Calculated properties

We ran HSE06 on monoclinic Li₂YBiTe₄ (P2/m) (remark: without LO-TO splitting) and found that its highest optical phonon frequency at Γ is 209 cm⁻¹.

When cubic Sr₃GaO (Pm3̄m) is calculated with PBEsol, the bulk modulus K is 42 GPa.

We ran PBEsol on orthorhombic Na₃AsS₄ (Pmn2₁) and found that its Debye temperature ΘD from the average sound velocity is 174.0 K.

We ran HSE06 on Cd5S4Se (Cm) (+1.5% uniaxial strain along [010]) and found that its cell volume per atom is 26.3 Å^3/atom.

We ran HSE06 on tetragonal RhCo₃Al₄ (P4/mmm) (remark: without LO-TO splitting) and found that its highest optical phonon frequency at Γ is 450 cm⁻¹.

When BaSrZn2In2 (P-3m1) is calculated with r2SCAN (remark: without LO-TO splitting), the highest optical phonon frequency at Γ is 147 cm⁻¹.

When V5Al (Cmmm) (at 10 GPa) is calculated with r2SCAN, the calculated band gap is 0.00 eV.

We ran r2SCAN on tetragonal Sr₂PdZnN (P4/mmm) and found that its formation energy per atom is -0.47 eV/atom.

When trigonal AcScTeO₆ (P312) (uniaxial strain ε = -1% along [0001]) is calculated with HSE06 (remark: without LO-TO splitting), the highest optical phonon frequency at Γ is 723 cm⁻¹.

We ran SevenNet-l3i5 (machine-learned potential) on Li2MgCl4 (Cmmm) and found that its bulk modulus K is 24 GPa.

When orthorhombic Si₂CGe (Fmm2) (uniaxial strain ε = -1.6% along [001]) is calculated with HSE06, the E_strained − E_unstrained is 2.478 meV atom⁻¹ and the applied uniaxial stress (σ > 0 for tension) is -3.018 GPa.

When monoclinic Sc₅Au (C2/m) is calculated with PBEsol, the cell volume per atom is 22.0 Å^3/atom.